Simulation summary

Task: estimate the DFT-r2SCAN result for rhombohedral CdPoF$_{6}$ (space group #148).
Answer: ρ 5.34 g/cm^3 and E$_{coh}$ 3.42 eV per atom

Task: estimate the r²SCAN+rVV10 result for hexagonal NaLi$_{3}$Ba$_{2}$As$_{3}$ (space group #189).
Answer: lowest plasma energy ħω_p over all polarisations 0.62 eV, total solar absorptance of a smooth, flat surface 71 %, plasmonic quality factor −ε$_{1}$/ε$_{2}$ at 1550 nm 0.00, 1550 nm reflectivity 32 % and polarization contrast in reflectance at 1550 nm 49 points

Q: What does DFT-r2SCAN give for orthorhombic Rb$_{2}$AgCl (space group #63)?
A: The net magnetic moment μ is 0.00 μB per atom.

Task: estimate the DFT-PBEsol result for hexagonal HfZr$_{5}$ (space group #189).
Answer: average linear CTE at room temperature from full quasi-harmonic PBEsol calculations 6.2 ×10⁻⁶ K⁻¹ and fraction of the positive thermal expansion canceled by negative-Grüneisen modes at room temperature (PBEsol) 0.0 %

Task: estimate the DFT-r2SCAN result for tetragonal ZnAl (space group #123).
Answer: net magnetic moment μ 0.00 μB per atom

Q: What does r²SCAN+rVV10 give for hexagonal RbSrAs (space group #187)?
A: The V/N is 41.8 A^3/atom.

Q: What does r²SCAN+rVV10 give for tetragonal Lu$_{2}$BiO$_{2}$ (space group #139)?
A: The formation energy per atom is -2.92 eV per atom.

Q: What does DFT-r2SCAN give for monoclinic FrUTaO$_{6}$ (space group #13)?
A: The formation energy per atom is -3.08 eV per atom.

Task: estimate the PBEsol, from the optical spectrum result for monoclinic Ni$_{2}$SiP$_{3}$ (space group #4) (wavelength: 633, thickness: 10).
Answer: Drude plasma frequency 3.44 eV

Task: estimate the DFT-HSE06 result for Sr2SnSiO6 (space group Fm-3m).
Answer: calculated E$_{g}$^dir 3.68 eV

Q: What does at 1064 nm, r²SCAN carried to HSE06's gap by Miller's rule give for Sr2(BH4)I3 (space group Pm) (wavelength: 1064)?
A: The effective NLO coefficient at 1064 nm for optimised phase-matching angles is 1.70 pm/V, the squared phase-matched non-linear coefficient over refractive index cubed at 1064 nm is 0.529 pm²/V², the powder SHG coefficient at 1064 nm is 1.21 pm/V and the max. d$_{SHG}$ (all polarizations parallel, λ = 1064 nm) is 1.82 pm/V.

Q: What does DFT-r2SCAN give for rhombohedral calcium zirconate (CaZrO$_{3}$) (space group #161)?
A: The largest squared coupling factor of the longitudinal thickness mode is 7.9 %, the maximum longitudinal piezoelectric strain coefficient is 11.9 pC/N, the largest e$_{33}$ over all crystal orientations is 1.86 C/m², the largest thin-film transverse piezoelectric coefficient e31,f is 1.05 C/m², the maximum piezoelectric voltage constant g$_{33}$ is 53.9 mV m/N and the largest ratio of the squared effective piezoelectric coefficient e$_{31}$,f to the absolute permittivity is 5.2 GPa.

Task: estimate the DFT-r2SCAN result for orthorhombic potassium plumbate (K$_{2}$PbO$_{3}$) (space group #36) (remark: without LO-TO splitting).
Answer: ω$_{max}$(Γ) 595 1/cm

Task: estimate the r²SCAN+rVV10 result for hexagonal Pa$_{5}$SnSb$_{3}$ (space group #193).
Answer: ρ 11.87 g/cm^3, E$_{coh}$ 5.66 eV per atom and N(E$_{F}$) 1.45 per eV per atom

Q: What does r²SCAN+D4 give for monoclinic Li$_{2}$AuTiN$_{3}$ (space group #12)?
A: The net magnetic moment μ is 0.00 μB per atom.

Task: estimate the r²SCAN+rVV10 result for Ca₂ZnSiI (space group R3m).
Answer: net magnetic moment μ 0.00 μB per atom

Q: What does at 0 K, r²SCAN+rVV10 give for AuAlGeSe4 (space group I-4)?
A: The largest clamped electro-optic coefficient is 4.85 pm/V, the maximum clamped electro-optic figure of merit n³r is 123.4 pm/V and the clamped (n³r/ε)_max with ε along the field is 10.29 pm/V.

Task: estimate the DFT-r2SCAN result for orthorhombic YCoGe$_{2}$ (space group #63).
Answer: V/N 17.5 A^3/atom

Task: estimate the DFT-PBE result for tetragonal ZrRuH (space group #123).
Answer: formation energy per atom -0.42 eV per atom

Q: What does r²SCANh give for tetragonal InSnF$_{3}$ (space group #99)?
A: The formation energy per atom is -2.12 eV per atom.

Q: What does DFT-r2SCAN give for CaMn2Bi2 (space group P21/m)?
A: The DOS effective mass of electrons m$_{de}$ is 1.44 m0, the smallest principal value of the conduction-band effective mass tensor is 0.46 m0, the largest principal value of the conduction-band effective mass tensor is 3.26 m0, the energy of the next band above the CBM at the same k-point, relative to the CBM is 0.12 eV, the valence-band DOS effective mass is 1.60 m0 and the hole effective mass in the lightest direction is 0.23 m0.

Task: estimate the DFT-r2SCAN result for orthorhombic BaTaNbO$_{6}$ (space group #26).
Answer: ν of the most intense IR absorption 161 1/cm, maximum IR mode intensity 3708 km/mol per formula unit, ΣI_IR/V (all modes) 117.73 km/mol per Å³, fraction of the total IR intensity in the strongest line 25 % and highest Γ-point phonon frequency without LO–TO splitting 838 1/cm

Task: estimate the PBEsol with the coupling to phonons result for LuZrRh2 (space group Fm-3m).
Answer: Sommerfeld coefficient 12.16 mJ/(mol K²)

Task: estimate the r²SCAN+D4 result for β-zirconium nitride bromide.
Answer: hole effective mass in the lightest direction 0.69 m0, largest principal effective mass of holes 1.70 m0, splitting between the top two valence bands at the VBM 0.83 eV and electron effective mass averaged in the layer plane 0.54 m0